Calculated properties

A nanosheet of InSb$_{3}$Se$_{3}$Te$_{3}$ [Cm, monoclinic] (layer number N = 1) was studied in MACE-MPA-0+D3(BJ) (machine-learned potential), where its cleavage energy equals 0.42 J m⁻². Within PBE+D3(BJ), a nanosheet of HfS$_{3}$ [P2$_{1}$/m, monoclinic] (2 layers thick) is found to have a cleavage energy of 0.42 J m⁻². Within rev-vdW-DF2, a nanosheet of SnPbO$_{2}$ [Pmma, orthorhombic] (layer number N = 1) is found to have a cleavage energy of 0.33 J m⁻². A nanosheet of Mg$_{2}$H$_{2}$O$_{3}$ [P$\bar{3}$m1, trigonal] (layer number N = 1) was studied in PBE+D3(BJ), where its cleavage energy equals 0.56 J m⁻². A sheet of BiMoN3 [P4mm] (2 layers) was studied in rev-vdW-DF2, where its cleavage energy equals 2.72 J m⁻². A nanosheet of MoSTe [R3m, rhombohedral] (layer number N = 1) was studied in r2SCAN+rVV10, where its cleavage energy equals 0.44 J m⁻². A sheet of WSSe [P3m1] (4 layers) was studied in PBE+D3(BJ), where its cleavage energy equals 0.65 J m⁻². Within PBE+D3(BJ), a sheet of alpha-SnO [P4/nmm] (4 layers) is found to have a cleavage energy of 0.59 J m⁻². A sheet of SnSSe [Cm] (1 layer) was studied in SevenNet-l3i5+D3(BJ) (machine-learned potential), where its cleavage energy equals 0.33 J m⁻². Within LDA, a nanosheet of InP [P4/nmm, tetragonal] (2 layers thick) (remark: doubtful: it includes the strain energy of another functional's geometry) is found to have a cleavage energy of 0.67 J m⁻². Within PBE+D3(BJ), a sheet of CuScAsCl [R3m] (1 layer) is found to have a cleavage energy of 0.41 J m⁻². A nanosheet of Fe$_{2}$P$_{2}$S$_{3}$Se$_{3}$ [Cm, monoclinic] (2 layers thick) was studied in rVV10, where its cleavage energy equals 0.37 J m⁻².